First-principles data

compound; case; method; remark; ionization potential [eV]
BiSbSeTe₂; atomically thin sheet; HSE06; doubtful; 5.50